Computed values

ZnMgSe2 in P-4m2, barium-for-zinc substitution (Ba_Zn), ordered alloy by DD-RSH-CAM (remark: a further charge may be stable) → lowest stable charge 0.00 e
rhombohedral Sb2Te3, cobalt-for-antimony substitution (Co_Sb) by HSE06 (remark: a charge may not be stable; a further charge may be stable; this method missed its lab check) → lowest stable charge -2 e